Computed values

crystal & space group & functional & formation energy [eV/atom] \\
\hline
TlSbSe₂ & C2/m, monoclinic & r²SCAN+rVV10 & -0.4 \\